PW91 run on zirconium mononitride (ZrN) in P-6m2, no. 187 (remark: doubtful: it includes the strain energy of another functional's geometry) finished: relative energy E_rel (reference: P63/mmc structure) = 335.8 meV atom⁻¹